Calculated properties

r2SCAN run on rhombohedral BiMg2GaO6 (R3) finished: Fröhlich coupling α of the electrons = 1.22, binding of the electrons' large polaron = 86.5 meV, mass of the electrons' large polaron = 0.473 mₑ, mean energy of the longitudinal polar phonons = 70 meV, electronic permittivity behind the polarons = 4.60, static permittivity behind the polarons = 13.1
Boltzmann equation in r2SCAN run on orthorhombic ordered Ge0.75Si0.25O2 (Pmmm), temperature: 300 finished: mean lattice thermal conductivity at 300 K by the Boltzmann equation in r2SCAN = 38.52 W/(m K), lattice thermal conductivity in r2SCAN at 300 K in the worst direction = 29.4 W/(m K), ratio of the best direction's lattice thermal conductivity to the worst's at 300 K by the Boltzmann equation in r2SCAN = 1.78, mean width of the phonons, as a share of their frequency, at 300 K by the Boltzmann equation in r2SCAN = 0.89 %, share of the lattice thermal conductivity that is tunnelling between modes at 300 K by the Boltzmann equation in r2SCAN = 1.31 %
PBEsol, with the gap widened to HSE06's run on tetragonal BN (P42/mnm), carriers: holes finished: electronic permittivity with the gap widened to HSE06's = 4.1, static permittivity with the gap widened to HSE06's = 6.6
r2SCAN run on (100)-oriented tetragonal Zn2AuInTe4 surface (I-4) finished: surface energy = 0.51 J/m²
G₀W₀@r2SCAN run on rutile-type ZrO2 finished: calculated band gap by G0W0 to which the spectrum is moved = 5.65 eV, calculated band gap by G0W0 = 5.65 eV [measured: ZrO2 (phase not stated): band gap 5.8 eV (gate oxide)]
r2SCAN run on rhombohedral Li2BaEr4Te6 (R3m) (remark: 4f moments left out) finished: net moment = 0.00 μB per atom
r2SCAN+U run on tetragonal TiV2O6 (P42/m) finished: volume = 10.1 Å³ per atom
r2SCAN+rVV10 run on monoclinic LiSbO2 (P21/c) finished: density = 4.48 g/cm³, energy above competing phases = 8 meV/atom, cohesive energy = 4.28 eV/atom
PBEsol run on rhombohedral Ti3B2C2 (R-3m) finished: shear modulus = 226 GPa, Young's modulus = 527 GPa
r2SCAN+rVV10 run on tetragonal Pd2Bi3 (I4/mmm) finished: density = 11.99 g/cm³, cohesive energy = 3.50 eV/atom, states at Fermi level = 0.296 per eV per atom
phonons at Γ and the response to a field (r2SCAN+rVV10) run on monoclinic AgAuSb2Te2 (Cc), temperature: 600, bands: hse06, carriers: holes, doping: 19 finished: static permittivity, as AMSET was given it = 33.6, polar phonon's effective energy = 12 meV
Boltzmann transport with scattering in proportion to the density of states (r2SCAN's bands fitted to HSE06's, with spin-orbit coupling) run on TlRh5S8 (C2/m), temperature: 600, bands: hse06, doping: 19 finished: Seebeck coefficient with 10¹⁹ electrons per cm³ at 600 K, with scattering in proportion to the density of states = -321 μV/K, Seebeck coefficient with 10¹⁹ holes per cm³ at 600 K, with scattering in proportion to the density of states = 439 μV/K